Simulation summary

With transition-state theory with Eckart tunneling on ωB97M-V//ωB97X-D3(BJ), we obtain for the gas-phase reaction NbCl5 + H2O2 → Nb(OOH)Cl4 + HCl (remark: this method missed its lab check on rates) a log10 of the reaction probability per collision (100 °C, high-pressure limit) of -7.2, a log10 of the reaction probability per collision (200 °C, high-pressure limit) of -6.7, a log10 of the reaction probability per collision (300 °C, high-pressure limit) of -6.3 and a log10 of the reaction probability per collision (400 °C, high-pressure limit) of -6.0.

With transition-state theory with Eckart tunneling on ωB97M-V//ωB97X-D3(BJ), we obtain for the gas-phase reaction HfI4 + cyclo[NHSiH2NHSiH2] → Hf(cyclo[NSiH2NHSiH2])I3 + HI (second reactant: a molecular model of a silazane ring of two Si; surface modeled: silicon nitride) (remark: not checked against measurements; a structure keeps a stray imaginary mode) a log10 of the reaction probability per collision (100 °C, high-pressure limit) of -10.6, a log10 of the reaction probability per collision (200 °C, high-pressure limit) of -9.5, a log10 of the reaction probability per collision (300 °C, high-pressure limit) of -8.8 and a log10 of the reaction probability per collision (400 °C, high-pressure limit) of -8.2.

With transition-state theory with Eckart tunneling on ωB97M-V//ωB97X-D3(BJ), we obtain for the gas-phase ligand exchange SiH2I2 + SiH2Cl2 → SiH2ClI + SiH2ClI (remark: not checked against measurements) a log10 of the reaction probability per collision (100 °C, high-pressure limit) of -26.3, a log10 of the reaction probability per collision (200 °C, high-pressure limit) of -21.9, a log10 of the reaction probability per collision (300 °C, high-pressure limit) of -19.0 and a log10 of the reaction probability per collision (400 °C, high-pressure limit) of -17.0.

With transition-state theory on optB88-vdW//r2SCAN+rVV10, we obtain for the reaction Mo(PhEt)2 → C16H19Mo* + H* (by C-H scission; Mo(PhEt)2 = bis(ethylbenzene)molybdenum) at a full inhibitor layer of bis(dimethylamino)dimethylsilane (bound by SiMe2(NMe2)2 → SiC6H17N2* + ½ H2; 2.0 per nm²), less one molecule per cell, on clean molybdenum (110) surface (surface cell area 1.54 nm², p = 10 Pa) (remark: not checked against measurements; a spectator ligand has slipped on or left its metal; a structure isn't fully relaxed; with estimated vibrations) a log10 of the reaction probability per collision (250 °C) of 0.0.